First-principles data

Q: What does SCAN+rVV10 give for an ordered Sr$_{0.8}$Ca$_{0.2}$O(001) slab [No. 87] (10.1 Å thick film)?
A: The electron affinity χ is 0.9 eV.

Q: What does HSE06+D3 give for a sheet of ZrGeSeTe3 [Cmc21] (1 layer)?
A: The electron affinity χ is 3.7 eV.

Task: estimate the sX-LDA result for an ordered In$_{0.2}$Al$_{0.8}$P$_{0.6}$Sb$_{0.4}$(11-20) slab [No. 160] (4.1 Å thick film).
Answer: electron affinity χ 3.8 eV

Task: estimate the r²SCAN result for a CsFeGaF$_{6}$(11-20) slab [No. 149] (10.8 Å thick film).
Answer: electron affinity χ 3.1 eV

Task: estimate the HSEsol result for a BaAs$_{2}$Te$_{2}$Se$_{6}$(110) slab [No. 2] (13.0 Å thick film).
Answer: electron affinity χ 3.8 eV

Q: What does LDA give for a Rb$_{3}$AuSn$_{4}$(100) slab [No. 59] (10.6 Å thick film)?
A: The electron affinity χ is 3.1 eV.

Task: estimate the HSE06+D3 result for a free-standing 2D crystal of HfZr$_{2}$S$_{3}$Se$_{3}$ [No. 146] (1 monolayer) (remark: doubtful).
Answer: electron affinity χ 5.0 eV

Q: What does PBEsol give for an ordered Ga$_{0.2}$Al$_{0.8}$N(100) slab [No. 82] (13.9 Å thick film)?
A: The electron affinity χ is 5.0 eV.

Task: estimate the PBEsol result for an AgBiSF$_{2}$(100) slab [No. 63] (3.8 Å thick film).
Answer: electron affinity χ 3.4 eV

Q: What does HSEsol give for a free-standing 2D crystal of CoTeI [No. 12] (3 ML)?
A: The electron affinity χ is 4.1 eV.

Q: What does PBEsol give for a Sr$_{2}$GeO$_{4}$(010) slab [No. 70] (13.0 Å thick film)?
A: The electron affinity χ is 2.6 eV.

Q: What does SCAN+rVV10 give for an InAl$_{2}$As$_{3}$(110) slab [No. 36] (12.3 Å thick film)?
A: The electron affinity χ is 3.8 eV.

Task: estimate the PBEsol+U result for the (010) surface of SrCuCo2F8 [Cmmm] (10.8 Å film).
Answer: electron affinity χ 5.8 eV

Q: What does PBEsol give for the (11-20) surface of RaCoO6At [P312] (5.2 Å film)?
A: The electron affinity χ is 5.0 eV.

Task: estimate the SOGGA result for a RbMgSbBr$_{6}$(11-20) slab [No. 149] (14.1 Å thick film).
Answer: electron affinity χ 3.7 eV

Task: estimate the WC result for neutral selenium on the tin site (next to 2 S and 2 Se) in a sheet of Sn$_{3}$Se$_{3}$S (28-atom simulation cell) (remark: doubtful).
Answer: electron affinity χ 4.9 eV